Calculated properties

InCu₂O₄ (space group I4₁/a, tetragonal) was studied in DFT (r2SCAN), where its computed least direct gap equals 0.40 eV.